Simulation summary

Within r2SCAN+rVV10, a neutral Bi-site vacancy (VBi) in Sc10Ga3Bi3 (space group #189) (32-atom supercell, elemental reference states) is found to have a defect formation energy of 3.37 eV. A neutral Rh-site vacancy (VRh) (site 1 of 3) in Mo3Rh5 (space group #38) (32-atom supercell, Mo-rich conditions) was studied in r²SCAN, where its defect formation energy equals 2.33 eV. A neutral Cu vacancy in MgH6Cu3O6Cl2 (space group P-3m1) (36-atom cell, from the pure elements) was studied in GGA-PBEsol, where its defect formation energy equals 1.99 eV. Neutral Ga on the Ge site (GaGe) in LaIr2GaGe (space group #129) (30-atom supercell, elemental reference states) was studied in HSE (remark: doubtful: it includes the strain energy of another functional's geometry), where its defect formation energy equals 0.21 eV. The neutral Sr self-interstitial (Sr_i) in SrPt2Zn4 (space group #136) (28-atom supercell, elemental reference states) was studied in HSE (remark: doubtful: it includes the strain energy of another functional's geometry), where its defect formation energy equals 3.88 eV. Within HSE, a neutral Ca vacancy (site 2 of 2) in Ca2RuAgO6 (space group R3) (40-atom cell, from the pure elements) (remark: doubtful: it includes the strain energy of another functional's geometry) is found to have a defect formation energy of 9.41 eV. Within HSE, neutral Sb on the Ag site (SbAg) in Cs3KAg2Sb2 (space group #6) (32-atom supercell, elemental reference states) is found to have a defect formation energy of 0.37 eV. Neutral Mo on the Al site (MoAl) (site 5 of 5) in Mo2NiAl9 (space group #1) (36-atom supercell, elemental reference states) was studied in GGA-PBEsol, where its defect formation energy equals 0.67 eV. A neutral Pt vacancy (next to 2 Ir and 10 Pt) in IrPt7 (space group Fm-3m) (32-atom cell, Ir-rich) was studied in GGA-PBEsol, where its defect formation energy equals 1.09 eV. The neutral Se self-interstitial (Se_i) in MgZn5Se2Te4 (space group #156) (36-atom supercell, elemental reference states) was studied in GGA-PBEsol, where its defect formation energy equals 1.00 eV. Within r²SCAN, neutral Kr at an interstitial site (Kr_i) in Mg3Si2 (space group #127) (40-atom supercell, Si-rich conditions) (remark: doubtful) is found to have a defect formation energy of 4.43 eV. A neutral Hf-on-Ta antisite in HfTa2Nb3N6 (space group P-6m2) (48-atom cell, from the pure elements) was studied in r2SCAN+SOC (remark: doubtful: it includes the strain energy of another functional's geometry), where its defect formation energy equals -1.05 eV. A neutral Sb vacancy in SbP (space group P-1) (36-atom cell, P-rich) was studied in rVV10 (remark: doubtful: the cells may differ in a second way, such as a distortion that only some of them made, so their differences needn't come from the stated change), where its defect formation energy equals 0.70 eV. Within r²SCAN, neutral O at an interstitial site (O_i) in titanium monosilicide (space group #63) (24-atom supercell, Ti-rich conditions) is found to have a defect formation energy of -1.45 eV. A neutral Ni-on-Ge antisite in La2Ni2GeSi (space group P4mm) (24-atom cell, from the pure elements) was studied in HSE (remark: doubtful: it includes the strain energy of another functional's geometry), where its defect formation energy equals 2.04 eV. Within HSE, a neutral H interstitial in ScCoP (space group Pnma) (24-atom cell, from the pure elements) (remark: doubtful: it includes the strain energy of another functional's geometry) is found to have a defect formation energy of 0.13 eV.